Computed values

Calculations on TaSnPt2Te8 (P2/m) (biaxially strained by -0.75% in the (001) plane) with r²SCAN+D3(BJ) yield a longest distance from Sn to its first shell of neighbours of 2.954 Å and a strain normal to the (001) plane of 0.626 %. In the lab, BeO (bromellite, P63mc) shows a highest zone-centre phonon of 1097 cm⁻¹ (Raman). With PBE, we obtain for BeO (P42/mnm) (remark: without LO-TO splitting) a top optical phonon of 956 cm-1. Calculations on Al3As2Sb (I-4m2) (biaxially strained by +2% in the (001) plane) with PBE yield a calculated smallest direct gap of 1.008 eV. With WC, we obtain for ScTaSe2Te2 (P-6m2) a density of states within about 0.2 eV of the Fermi level of 0.888 states/eV per atom. With PBE, we obtain for Sb4O4SeTe (C2/m) a density of 6.683 g/cm³, a mean distance to the nearest neighbour of 2.309 Å, a lattice constant a of 12.61 Å, a lattice constant b of 3.843 Å, a lattice constant c of 8.022 Å and a β of the conventional cell of 104.4 °. With PBE, we obtain for a sheet of GaTe (+1.5% uniaxial strain in its plane, at right angles to a shortest lattice vector) a calculated band gap of 1.3 eV. With WC, we obtain for germanium telluride (GeTe) (P63/mmc) (remark: doubtful: it includes the strain energy of another functional's geometry) an energy relative to the rocksalt structure of 58.29 meV/atom. Calculations on Sc2InAlN4 (P4/mmm) with PET-OMAD-S (machine-learned potential) yield a shear modulus (Hill average) of 129.8 GPa, a Young's modulus (Hill average) of 318.4 GPa, an elastic constant C11 of 408.9 GPa, an elastic constant C12 of 81.91 GPa, an elastic constant C13 of 116.9 GPa and an elastic constant C33 of 304.2 GPa.